Computed values

MACE-MPA-0 (machine-learned potential) predicts that Cu2HgIn2S5(010) (Cm) (7.9 Å slab) has a surface energy of 0.35 J/m2.
r2SCAN gives Mg3ZnAl3Ge2(10-10) (P-62m) (17.5 Å slab) a surface energy of 0.79 J/m2.